{"compound": "Mo3Si", "space_group": "Pm-3n", "system": "Cr3Si-type structure, in tension along [110], other stresses relaxed", "method": "RPBE", "remark": "the same calculation in r2SCAN missed its lab check; in r2SCAN an instability sets in before the peak", "ideal tensile strength (ITS, first local maximum in true stress) [GPa]": 28.8}
{"compound": "free-standing (100) slab of polar orthorhombic (Pca21) ZrO₂ with 6 cation layers", "system": "polar axis c, 1×2 cell, bare, doped with 1 La for Zr and 1 interstitial H per 51 Å² cell, dopants in the middle layers", "method": "r2SCAN+rVV10", "remark": "not checked against measurements", "mean doping-induced bond-vector change in cation layer 1 from the surface, averaged over both faces [angstrom]": 0.10, "mean doping-induced bond-vector change in cation layer 2 from the surface, averaged over both faces [angstrom]": 0.15, "mean doping-induced bond-vector change in cation layer 3 from the surface, averaged over both faces [angstrom]": 0.18}